Computed values

GaN, point defect Ruᵢ, charge +1, spin 1/2, about Cs symmetry, nucleus: N with 4 Ga at 1.92 to 2.03 Å and 1 Ru at 2.50 Å, 2.5 Å from the atom with the most spin by r2SCAN on HSE06 geometries (remark: this charge is never the stable one; in a test radical the isotropic part was over 25% off the all-electron value) => isotropic ¹⁴N hyperfine coupling a 70.2 MHz, axial ¹⁴N hyperfine coupling b (A∥ = a + 2b) 5.74 MHz
wurtzite AlN (P63mc), Sc on Al's site next to a vacancy of Al, charge 0, spin 3/2, about Cs symmetry, nucleus: N with 2 Al at 1.83 Å and 1 Sc at 2.00 Å, 3.23 Å from the atom with the most spin by DFT-HSE06 => isotropic ¹⁴N hyperfine coupling a 10.3 MHz, axial ¹⁴N hyperfine coupling b (A∥ = a + 2b) 6.48 MHz, quadrupole coupling eQVzz/h of ¹⁴N 3.40 MHz, field-gradient asymmetry η 0.47, net spin on the atom (in its Voronoi cell) 0.429 electrons, net s spin on the atom (in its PAW sphere) 0.016 electrons
zincblende BN, O_N-v_B pair, charge -1, spin 1/2, about Cs symmetry, nucleus: N with 3 B at 1.51 to 1.52 Å, with the most spin by DFT-HSE06 => isotropic ¹⁴N hyperfine coupling a 54.7 MHz, axial ¹⁴N hyperfine coupling b (A∥ = a + 2b) 33.7 MHz, quadrupole coupling eQVzz/h of ¹⁴N 2.34 MHz, field-gradient asymmetry η 0.05, net spin on the atom (in its Voronoi cell) 0.631 electrons, net s spin on the atom (in its PAW sphere) 0.027 electrons